| compound | symmetry | system | theory | remark | result |
|---|---|---|---|---|---|
| WTeS | C2/m | - | rev-vdW-DF2 | - | m_h* (harmonic average over directions) 1.027 m_e |
| Sr₂Pd₃AuGe₄ | No. 21 | - | PET-MAD-S 1.6 (machine-learned potential) | - | transverse wave speed c_T in a polycrystalline solid 1.950 km s⁻¹; Debye temperature from elastic wave velocities 239.0 K |
| SeS | No. 3 | - | PBE+D3(BJ) | - | cell parameter a 4.766 Å; lattice parameter b 4.132 Å; c 7.353 Å; ∠(a, c) of the conventional cell 90.17 degrees |
| Sc₄Ir₇Si₆ | No. 229 | neutral scandium vacancy, 34-atom cell, from the pure elements | PET-MAD-S 1.6 (machine-learned potential) | - | defect formation energy 4.36 eV |
| Pd4Se | P-421c | (001) surface, 11.3 Å film | PBEsol | - | surface formation energy 1.45 J/m² |
| Al₃Ga₃P₂As₃Sb | No. 8 | - | vdW-DF-cx | doubtful: it includes the strain energy of another functional's geometry | mixing enthalpy with respect to Cm Ga₆P₂As₃Sb and Cm Al₆P₂As₃Sb -0.234 meV per atom |
| (0 0 1) MoCrSiGe surface | No. 4 | 9.7 Å film | PBE | - | average nearest-neighbour interatomic distance 2.446 Å; distance between the top and bottom atomic planes of the slab 8.614 Å; min. internuclear distance 2.382 Å |
| TiNi₄As₂ | No. 136 | - | PBE | doubtful: it includes the strain energy of another functional's geometry | formation enthalpy -0.37 eV atom⁻¹ |
| (1 0 0) D022 NbAl₃ surface | No. 139 | 3.8 Å film | PBEsol | - | density of states within about 0.2 eV of the Fermi energy 0.978 states/eV per atom |
| (11-20) RuNiGe₄ surface | No. 166 | 4.1 Å film | PBEsol | - | average nearest-neighbour interatomic distance 2.411 Å; distance between the top and bottom atomic planes of the slab 2.009 Å; min. internuclear distance 2.405 Å |
| NiTe | - | (10-10)-oriented slab, about 10 Å thick | PBEsol | - | work function Φ 4.67 eV |
| D019 WCo3 | P63/mmc | (0001) surface, 8.1 Å film | PBE | - | theoretical bandgap energy 0.00 eV |